When Al5N2As2Sb (R3m, #160) is calculated with DFT (PBEsol) (remark: without LO-TO splitting), the highest Γ-point phonon frequency is 690 1/cm.
We ran DFT (PBEsol) on IrPd5As (P4/mmm, #123) (remark: without LO-TO splitting) and found that its highest Γ-point phonon frequency is 245 1/cm.
When Fe7Pd (Im-3m, #229) is calculated with HSEsol (remark: without LO-TO splitting), the highest Γ-point phonon frequency is 291 1/cm.
When Sc4NS3 (Cmmm, #65) is calculated with HSE06 hybrid DFT (remark: without LO-TO splitting), the highest Γ-point phonon frequency is 413 1/cm.